Calculated properties

We ran r2SCAN+rVV10 with HSE06 band edges on the hexagonal Cd(0001)/cubic BAs(111)A interface, fit 3 (remark: this method failed a lab check: a barrier's change between two metals on one substrate) and found that its electron barrier height is 1.34 eV and its hole barrier height is 0.413 eV.